Formula, Case, Method, Remark, Result
"Co(CO)₄ on the CH₃-modified CoSi₂(111) slab (silicon termination, initial CH₃ surface density 5.4 per nm²)", 1.12 nm² cell, rev-vdW-DF2, the surface itself rearranges, longest C-O bond length within the adsorbate 1.29 Å
Ru(acac)2(CO)2 adsorbed on Ru(0001) precovered with 5.0 O per nm², "1.59 nm² cell, acac: acetylacetonate", rev-vdW-DF2, -, longest C-O bond length within the adsorbate 1.35 Å; C-H bond length within the adsorbate 1.16 Å; longest Ru-C bond length within the adsorbate 2.09 Å